r2SCAN+U gives CaNiF6 (R-3) a nearest neighbours (Ni–F) of 1.77 Å and a nearest neighbours (Ca–F) of 2.28 Å.
r2SCAN+U predicts that Mg2NiO3 (P-3m1, trigonal) (300 K) has a frequency below which heat is carried (50%) of 123 cm-1 and a frequency below which heat is carried (90%) of 347 cm-1.